First-principles data

## 5-fold site on the GaF<sub>3</sub>(01-12) surface, ligand transfer F* + SiHCl(CH3)2 → Cl* + SiHF(CH3)2, which hands Cl to a top Ga atom (originally bonded to 5 F), cell area 2.01 nm²
r2SCAN+rVV10 results
remark: not checked against measurements
reactant adsorption energy before reaction (negative means binding): -1.17 eV
energy change from the separated reactants to the products as adsorbed, desorption not included: -1.40 eV

## clean Si(001)-2×1, strained by +3.0% in its plane, reaction SiH3CH3(g) → SiH2CH3* + H* (dissociative adsorption) at the two atoms of one dimer (bare Si and bare Si), 2.51 nm² cell
RPBE//r2SCAN+rVV10 results
remark: not checked against measurements
reactant adsorption energy (negative if bound): 0.04 eV
reaction energy from separated reactants to product: -1.73 eV

## α-cristobalite SiO<sub>2</sub>(101) with 4.9 single Si-OH groups per nm², etch step (*O)SiF3 + HF(g) → *OH + SiF4(g) (HF breaking the last Si-O back bond, with a neighbouring group of the surface as the proton's relay; once the site has reacted with 2 HF), cell area 1.63 nm²
RPBE//r2SCAN+rVV10 results
remark: not checked against measurements
reactant adsorption energy before reaction (negative means binding): -0.43 eV
ΔE (separated reactants → separated products): -0.53 eV
ΔE<sub>rxn</sub> (separated reactants → separated products, most favourable site found): -0.52 eV
energy change from the separated reactants to the products as adsorbed, desorption not included: -0.37 eV
energy change on desorption of the gaseous product: -0.16 eV

## Ge(110):H, reaction Si3H8(g) + H* → SiH3* + Si2H6(g) (exchange with a surface group; the two bonds swap partners) at a surface Ge atom, surface supercell of 1.36 nm²
ωB97M-V//r2SCAN+rVV10 results
remark: not checked against measurements
reactant adsorption energy (negative if bound): -0.44 eV
energy of the separated products relative to the separated reactants: -0.34 eV
E<sub>rxn</sub> with the gaseous product still adsorbed, relative to the separated reactants: -0.69 eV
ΔE<sub>des</sub> of the gaseous product: 0.34 eV

## hydroxylated monoclinic-phase HfO<sub>2</sub> (001), bridging OH site density 7.6 per nm², reaction O-H* + MoO2Cl2 → O-MoO2Cl* + HCl (first ligand exchange), surface supercell of 1.06 nm²
r2SCAN+rVV10 results
remark: not checked against measurements
reactant adsorption energy (negative if bound): -2.10 eV
energy of the separated products relative to the separated reactants: -1.43 eV
E<sub>rxn</sub> with the gaseous product still adsorbed, relative to the separated reactants: -1.81 eV
ΔE<sub>des</sub> of the gaseous product: 0.38 eV

## otherwise hydrogen-terminated diamond(111), reaction H(g) + Cl* → HCl(g) (abstraction by a radical) at a surface C atom, with an H-terminated C neighbour, 0.88 nm² supercell
RPBE//r2SCAN+rVV10 results
remark: not checked against measurements
reactant adsorption energy (negative if bound): 0.04 eV
energy of the separated products relative to the separated reactants: -1.34 eV
E<sub>rxn</sub> with the gaseous product still adsorbed, relative to the separated reactants: -1.25 eV
ΔE<sub>des</sub> of the gaseous product: -0.09 eV

## Si(001)-2x1:Cl containing one C atom in the subsurface position right below the reaction site, reaction SiCl2(g) + Cl* → SiCl3* (insertion in a surface bond) at a surface Si atom, surface supercell of 2.36 nm²
ωB97M-V//r2SCAN+rVV10 with a CCSD(T) cluster correction results
remark: not checked against measurements
reactant adsorption energy (negative if bound): -0.31 eV
reaction energy from separated reactants to product: -1.30 eV

## clean Si(001)-2×1 with a single P atom at the nearest non-bonded equivalent surface site, reaction AsH3(g) → AsH2* + H* (dissociative adsorption) at the two atoms of one dimer (bare Si and bare Si), surface supercell of 2.36 nm²
rev-vdW-DF2//r2SCAN+rVV10 results
remark: not checked against measurements; the adsorbed state is at another site
reactant adsorption energy (negative if bound): -0.87 eV

## AlN(10-10), with one OH on each top Al and one H on each top N, reaction O-H* + Hf(NMe2)4 → O-Hf(NMe2)3* + HNMe2 (first ligand exchange), 0.93 nm² cell
RPBE//r2SCAN+rVV10 results
remark: not checked against measurements
reactant adsorption energy (negative if bound): 0.99 eV
energy of the separated products relative to the separated reactants: -0.44 eV
reaction energy ΔE, separated reactants → separated products, at the most favorable site found: -0.29 eV
E<sub>rxn</sub> with the gaseous product still adsorbed, relative to the separated reactants: -0.25 eV
ΔE<sub>des</sub> of the gaseous product: -0.20 eV

## 2×1-reconstructed Si<sub>0.5</sub>Ge<sub>0.5</sub>(100) surface, one H per dimer atom, etch step (*Ge)(*GeH)(*Si)SiH + Cl2(g) → (*Ge)(*Si)SiHCl + *GeHCl (Cl2 breaking the Si-Ge dimer bond), one Si at the site coordinated before the step to H at 1.49 Å, Si at 2.36 Å and Ge at 2.40 and 2.45 Å, 1.22 nm² simulation cell
HSE06-D3(BJ)//r2SCAN+rVV10 with a ωB97M-V cluster correction results
remark: not checked against measurements; one random arrangement of the alloy
reactant adsorption energy before reaction (negative means binding): -0.15 eV
reaction energy relative to the separated reactants: -3.36 eV

## hydroxylated monoclinic ZrO2(-111), with 4.5 bridging OH per nm², reaction O-H* + BCl3 → O-BCl2* + HCl (first ligand exchange), 1.33 nm² cell
HSE06-D3(BJ)//r2SCAN+rVV10 results
remark: not checked against measurements
reactant adsorption energy (negative if bound): -2.54 eV
reaction energy ΔE, separated reactants → separated products, at the most favorable site found: -2.69 eV

## fluorinated β-Ga2O3(010), with 11.6 F per nm², ligand transfer F* + TiCl4 → Cl* + TiFCl3, which hands Cl to a top Ga atom (originally bonded to 3 F and 2 O), 1.37 nm² cell
HSE06-D3(BJ)//r2SCAN+rVV10 results
remark: not checked against measurements; the surface is metastable, as it has a lower form
reactant adsorption energy before reaction (negative means binding): -1.46 eV
ΔE (separated reactants → separated products): -0.67 eV
energy change from the separated reactants to the products as adsorbed, desorption not included: -1.89 eV
energy change on desorption of the gaseous product: 1.22 eV